Within ωB97M-V/SMD//B3LYP-D4, the oxidation of the In–P bond in the InP cluster model InCl₂(H₂O)-PH₂ by H₂O₂ in aqueous solution (3 further explicit waters, etchant at 1 mol/L, multistep oxidation) (remark: this method missed its lab check; probably too high, as this functional overestimates saddles with a long O-O bond; the metal has fewer neighbors than in many solids, so may react far more easily than its film; the metal may hold too few waters; ωB97M-V's barriers on metals are below measured ones) is found to have an activation free energy at 25 °C (largest rise from the reactants or any earlier minimum) of 110.9 kJ/mol and a log10 of the Eyring rate constant per bond (s⁻¹) at 25 °C and 1 M etchant of -6.6.

Within PBEsol (partly with r²SCAN force constants) + T-matrix and Boltzmann transport, a Zn-on-B substitution in c-boron nitride (charge +1, 2 unpaired electrons, no free-carrier scattering, 1e20 defects/cm³) (remark: the same calculation in r2SCAN missed its lab check on dopants that give free carriers; the defect's scattering is probably a little low; leaves out scattering by the defect's spin or reorientation; rough, as its spin state depends on the k-points) is found to have a mean inverse phonon lifetime at 3 THz from defect-induced force-constant changes alone of 0.43 ns⁻¹, a mean inverse phonon lifetime at 4 THz from defect-induced force-constant changes alone of 1.5 ns⁻¹, a mean inverse phonon lifetime at 6 THz from defect-induced force-constant changes alone of 9.4 ns⁻¹, a mean inverse phonon lifetime at 8 THz from defect-induced force-constant changes alone of 39 ns⁻¹, a mean inverse phonon lifetime at 12 THz from defect-induced force-constant changes alone of 210 ns⁻¹ and a mean inverse phonon lifetime at 16 THz from defect-induced force-constant changes alone of 130 ns⁻¹.

Within LAK on r²SCAN geometries, an O atom (bonded to 2 Ga and 1 Zn; 3.69 Å from the defect) at interstitial H (charge -1; as H on metal; nearest metals Zn at 1.6 Å, Ga at 2.2 Å, Ga at 2.4 Å, Ga at 2.9 Å and Ga at 3.0 Å) in amorphous Ga-Zn-O with Ga:Zn = 1:1 (remark: such values missed their lab check; a learned potential made the glass; usually not the lowest form at this charge) is found to have an oxygen-17 quadrupolar coupling C_Q of 4.70 MHz.

Cu2Al3 (space group P-3m1) (r2SCAN structure) was studied in PBEsol + Boltzmann transport with a constant relaxation time (remark: the same calculation in r2SCAN missed its lab check on Hall coefficients for a constant mean free path), where its low-field Hall coefficient R_0 for H ∥ a at T = 295 K equals 1.84 ×10⁻¹⁰ m³/C, its low-field ordinary Hall coeff. (295 K, B ∥ c, n-type negative) equals 1.65 ×10⁻¹⁰ m³/C and its ordinary Hall effect (OHE) coefficient averaged over orientations at 295 K (weak field, negative for electrons) equals 1.78 ×10⁻¹⁰ m³/C.

t-ZrO₂(100) (space group P42/nmc) between Ti-terminated TiN(111) electrodes in short circuit (8 cation planes thick, clamped to the polar phase's lattice, pseudocubic indices, fourfold axis in the plane along the polar phase's long axis, rock-salt TiN strained to fit the film, abrupt single-domain model) was studied in RPBE on r²SCAN+rVV10 geometries (remark: the same calculation in HSE06 missed its lab check; a band edge is near the Fermi level in r2SCAN+rVV10, so carriers may spill into the film), where its electron injection barrier (average of top and bottom contacts) equals 0.20 eV and its mean Schottky barrier for holes at the two interfaces equals 3.95 eV.

Within optB88-vdW//rev-vdW-DF2, the decomposition of surface-bound Ir(C₂H₅)F₅ to surface-bound Ir(C₂H₄)F₅ and hydrogen adatom on Ir(111) (remark: the same calculation in rev-vdW-DF2 missed its lab check; further bonds break past the saddle) is found to have a barrier height from the adsorbed reactant to the transition state of 1.00 eV.

polar orthorhombic (Pca21) HfO2 with Sr on 3.12% of the cation sites and compensating vacancies on 1.56% of the O sites ((111) film at +2% biaxial strain, one quasi-random Hf31SrO63 cell, uniform polarization reversal with the polar and spacer layers swapping roles) was studied in DFT-r2SCAN (remark: not checked against measurements; another path to the same state is lower), where its energy barrier for polarization reversal equals 44.7 meV per formula unit.

An O atom (bonded to 2 In and 1 Ga; 3.00 Å from the defect) at an O vacancy holding one H (charge +1; as H on metal; the missing O was bonded to 2 In and 2 Ga; nearest metals In at 2.2 Å, Ga at 2.4 Å, Ga at 2.4 Å, In at 2.8 Å and Ga at 3.4 Å) in amorphous In-Ga oxide (In:Ga = 1:1) was studied in LAK on r²SCAN geometries (remark: such values missed their lab check; a learned potential made the glass), where its oxygen-17 quadrupolar coupling C_Q equals 5.58 MHz.

Within HSE06 on r²SCAN geometries, an O atom (bonded to 1 In and 2 Zn; 2.68 Å from the defect) at an O vacancy holding two H (charge 0; as two H on metals; the missing O was bonded to 1 In, 1 Ga and 1 Zn; nearest metals Ga at 1.7 Å, Zn at 1.8 Å, In at 2.7 Å, Zn at 2.8 Å and In at 3.5 Å) in low-density non-crystalline InGaZnO₄ (mass density 5.24 g/cm³) (remark: such values missed their lab check; a learned potential made the glass) is found to have an oxygen-17 quadrupolar coupling C_Q of 5.07 MHz.

The vacancy–Si complex (v_Ga–Si_Ga) in gallium(III) nitride (charge +1, spin 3/2, about C1 symmetry, nucleus: N with 3 Ga at 1.93 to 1.94 Å, with the most spin) was studied in r²SCAN on HSE06 geometries (remark: a state with opposed spins is lower; the ground state is unsure; in a test radical the isotropic part was over 25% off the all-electron value), where its ¹⁴N Fermi contact hyperfine constant equals 19.9 MHz and its ¹⁴N anisotropic hyperfine constant b (A∥ = a + 2b) equals 12.7 MHz.

O-deficient orthorhombic Pca2_1 ZrO₂ with uncompensated vacancies on 1.56% of the O sites ((001) film at 0% biaxial strain, Zr32O63 cell, single domain, axis 1 the long one and 3 along the polarization as counted from fluorite) was studied in DFT-PBEsol (remark: not checked against measurements), where its elastic modulus C44 equals 81 GPa, its elastic modulus C55 equals 85 GPa and its elastic modulus C66 equals 121 GPa.

Within DD-RSH-CAM, a Fe-on-Sc substitution in monoclinic Al₇ScN₈ (space group Cm) (an ordered alloy) (remark: this method missed its lab check on levels) is found to have a photoluminescence linewidth at 300 K for recombination of a valence-band hole with the defect in charge state -1 of 0.64 eV.

the gas-phase reaction AuMe3(PH3) → AuMe3 + PH3 was studied in a collision-limit estimate on PBE0-D3(BJ) (remark: not checked against measurements), where its common logarithm of an upper bound on the high-pressure-limit rate constant in s⁻¹ at 200 °C equals 4.3, its common logarithm of an upper bound on the high-pressure-limit rate constant in s⁻¹ at 300 °C equals 6.6 and its common logarithm of an upper bound on the high-pressure-limit rate constant in s⁻¹ at 400 °C equals 8.2.

the gas-phase dissociative ionization e⁻ + Mg(OMe) → Mg⁺ + OCH3 + 2 e⁻ was studied in CCSD(T)//ωB97X-D3(BJ) (remark: not checked against measurements), where its reaction threshold energy from thermochemistry at 0 K equals 10.18 eV.

Within DD-PBE0 on HSE06 geometries, a Mg-on-Hf substitution in monoclinic HZO (space group Pc) (polar orthorhombic phase, Hf and Zr in alternate (001) planes, charge -1, spin 1/2, about C1 symmetry, nucleus: Mg with 6 O at 2.10 to 2.21 Å, part of the defect, 2.11 Å from the atom with the most spin) is found to have a ²⁵Mg quadrupolar coupling constant C_Q of 4.72 MHz and a net spin within the atom's Voronoi cell of -0.004 electrons.

One CH4 molecule in low-k organosilicate glass (SiCOH) with a 1:1 CH3:Si ratio (Si₂₂C₂₂O₃₃H₆₆ supercell) (at one cell's lowest site, centred 2.07 Å from the nearest atom of the undisturbed glass, closest contact H to H 2.50 Å, at rest) was studied in r²SCAN+rVV10 (remark: the glass is a bond-switching model), where its atoms-in-molecules (AIM) net molecular charge equals 0.00 e, its maximum intramolecular bond length d_max equals 1.093 Å, its maximum displacement magnitude among the glass matrix atoms equals 1.83 Å and its deformation energy of the glass equals 0.03 eV.

Within r²SCAN+rVV10, brookite-phase TiO₂ with 1 barium substituted for titanium and 1 oxygen vacancy for every 8 formula units (lowest arrangement found, stress-free, space group P1) (remark: not checked against measurements; the brookite cell is probably only metastable; the brookite cell is partly reconstructed; the brookite cell's phonons weren't tested) is found to have an avg. bond distance for Ti of 1.911 Å, an effective coordination number of Ti of 5, an avg. bond distance for Ba of 2.641 Å and an effective coordination number of Ba of 7.

An O atom (neighbours Zn at 1.93 Å (which has 4 O), Zn at 1.96 Å (4 O), In at 2.05 Å (6 O); 2.9 Å from the defect) at interstitial H (charge -1; as H on metal; nearest metals In at 1.8 Å, Ga at 2.7 Å, In at 2.9 Å, Ga at 3.3 Å and Ga at 3.7 Å) in amorphous 2:2:1 indium-gallium-zinc oxide was studied in LAK on r²SCAN geometries (remark: such values missed their lab check; a learned potential made the glass; usually not the lowest form at this charge; includes a lasting rearrangement of the glass), where its oxygen-17 quadrupolar coupling C_Q equals 4.22 MHz and its η (EFG) equals 0.40.

Within r²SCAN+rVV10, the reaction Mg (adatom) + In (top layer) → Mg (top layer) + In (adatom) (an adatom's exchange into the top layer) on adsorbate-free InN(112̄0) (1.40 nm² cell) (remark: not checked against measurements) is found to have an activation energy E_a of 0.44 eV and a reverse activation energy of 1.61 eV.

Within DFT-r2SCAN, an O atom (bonded to 1 In and 3 Zn; 2.65 Å from the defect) at an O vacancy holding one H (charge +1; as H on metal; the missing O was bonded to 2 In and 2 Zn; nearest metals Zn at 2.2 Å, In at 2.2 Å, Zn at 2.6 Å, Zn at 2.6 Å and In at 2.7 Å) in amorphous 5:1:6 indium-gallium-zinc oxide (remark: such values missed their lab check; a learned potential made the glass) is found to have an oxygen-17 quadrupolar coupling C_Q of -2.51 MHz and a η (EFG) of 0.40.

missing O atom with 2 H atoms added, near the boundary of amorphous Al₂O₃ on amorphous In₃GaZn₂O₈ (0.4 Å into the amorphous In3GaZn2O8 from interface 1) was studied in TASK (remark: one site in one model; shallow levels aren't counted; the passivant doesn't stay bonded at the defect), where its stable charge state at the VBM of amorphous In₃GaZn₂O₈ equals 4 e and its charge state of lowest formation energy at the conduction band minimum of amorphous In₃GaZn₂O₈ equals 2 e.

H_i in the interfacial region of Si₄O₅N₂ on Si(001) (0.9 Å into the Si from interface 1, bonded to 1 N at charge +1, bonded to 1 Si at charge -1) was studied in DFT-r2SCAN (remark: one site in one model; one charge is only metastable; a lower state of another sort isn't counted; its depth differs with its charge; the same calculation in HSE06 missed its lab check), where its energy of the +1/0 charge transition level above the valence-band maximum of silicon equals 1.31 eV.

the reaction PF* → F* + P* on CoSi(100) was studied in non-spin-polarized r²SCAN+rVV10//rev-vdW-DF2 (remark: the same calculation in rev-vdW-DF2 missed its lab check; these minima needn't be the lowest), where its forward activation energy from the local minimum immediately preceding the transition state equals 0.142 eV and its transition-state energy relative to the local minimum just after it on the reaction path equals 1.466 eV.

Be-substituted GaN (P63mc, Ga-site dopant fraction 1.39%, dopant density 6.1×10²⁰ cm⁻³) (periodic array of neutral dopants, at the undoped r2SCAN lattice, no spin-orbit coupling) was studied in LAK on r²SCAN geometries (remark: not checked against measurements), where its distance of E_F below the VB edge (undoped host, equal number of holes, jellium countercharge) equals 0.103 eV.